Calculated properties

rev-vdW-DF2 gives the Cd(In) defect in Ga2In4PdLa (#123) (1 in every 16 substituted) (remark: doubtful: it includes the strain energy of another functional's geometry) a substitution energy of -0.04 eV.